Simulation summary

1. the reaction MoCp2Cl2* → Mo(cyclo[CCHCHCHCH])CpCl2* + H* on Mo(110) precovered with 9.1 CO per nm², 1.75 nm² cell: optB88-vdW//rev-vdW-DF2 (remark: the same calculation in rev-vdW-DF2 missed its lab check on clean surfaces' barriers; any barrier to entering the layer is left out) TS energy vs. gas-phase reactant -0.93 eV
2. decomposition of Si<sub>3</sub>H<sub>8</sub>* to SiH<sub>3</sub>SiH<sub>2</sub>SiH<sub>2</sub>* + H* over silicon-terminated tetragonal MoSi<sub>2</sub>(112) with preadsorbed iodine (5.6 atoms/nm²), lateral cell area: 1.24 nm²: optB88-vdW//rev-vdW-DF2 (remark: the same calculation in rev-vdW-DF2 missed its lab check on clean surfaces' barriers; the barrier may be far too high, as the path may not begin at the reactant's lowest pose; the surface itself rearranges; the layer rearranges into a higher form than its reference, and a lower one may exist; the search may have missed a lower arrangement of the layer) TS energy vs. gas-phase reactant 0.64 eV
3. surface reaction CH<sub>3</sub>OH* → CH<sub>2</sub>OH* + H* on the (211) face of rhodium at an initial methylcyclopentadienyl (MeCp) coverage of 1.7 nm⁻², lateral cell area: 1.78 nm²: optB88-vdW//rev-vdW-DF2 (remark: the same calculation in rev-vdW-DF2 missed its lab check on clean surfaces' barriers; the layer has a lower arrangement that the search missed; any barrier to entering the layer is left out) TS energy vs. gas-phase reactant -0.20 eV
4. the reaction CH3CH2OH* → CH2CH2OH* + H* on Ru(0001) precovered with 1.3 dmbd per nm², 1.59 nm² cell, dmbd: 2,3-dimethylbutadiene: r2SCAN+rVV10//rev-vdW-DF2 (remark: the same calculation in rev-vdW-DF2 missed its lab check on clean surfaces' barriers; any barrier to entering the layer is left out) TS energy vs. gas-phase reactant -0.24 eV
5. *H<sub>2</sub>O<sub>2</sub> → *OOH + *H on CO*-precovered Ir(111), 7.8 CO* nm⁻², lateral cell area: 1.03 nm²: rev-vdW-DF2 (remark: this method missed its lab check on clean surfaces' barriers; the layer rearranges into a higher form than its reference, and a lower one may exist; any barrier to entering the layer is left out) TS energy vs. gas-phase reactant 0.18 eV
6. reaction Co(tmeda)Cl2* → Co(CH3N(CH3)CH2CHN(CH3)CH3)Cl2* + H* on Si-terminated CoSi2(111) precovered with 5.4 CH3 per nm², 1.49 nm² cell, tmeda: tetramethylethylenediamine: r2SCAN+rVV10//rev-vdW-DF2 (remark: the same calculation in rev-vdW-DF2 missed its lab check on clean surfaces' barriers; the surface itself rearranges; any barrier to entering the layer is left out; only an estimate, as no saddle converged) TS energy vs. gas-phase reactant -0.24 eV
7. the reaction Sc(Me-amd)3* → Sc(CH3NC(CH3)NCH2)(Me-amd)2* + H* on Al/Sc-terminated Al3Sc(111) precovered with 6.9 H per nm², 2.03 nm² cell, Me-amd: N,N'-dimethylacetamidinate: RPBE//rev-vdW-DF2 (remark: the layer rearranges into a higher form than its reference, and a lower one may exist; the search may have missed a lower arrangement of the layer) TS energy vs. gas-phase reactant 2.37 eV
8. reaction CoCp(CO)2* → Co(cyclo[CCHCHCHCH])(CO)2* + H* on Co/Si-terminated CoSi(100) precovered with 20.5 Co per nm², lateral cell area: 1.56 nm²: rev-vdW-DF2 (remark: this method missed its lab check on clean surfaces' barriers) TS energy vs. gas-phase reactant -2.79 eV
9. the reaction Ru(chd)(CO)3* → Ru(CO)3* + chd* on Al-terminated RuAl(100) precovered with 1.9 CH3CH(CH2)CH3 per nm², 1.61 nm² cell, chd: 1,3-cyclohexadiene: r2SCAN+rVV10//rev-vdW-DF2 (remark: the same calculation in rev-vdW-DF2 missed its lab check on clean surfaces' barriers; a lower path may have been missed; any barrier to entering the layer is left out; DFT didn't follow the whole path) TS energy vs. gas-phase reactant -0.70 eV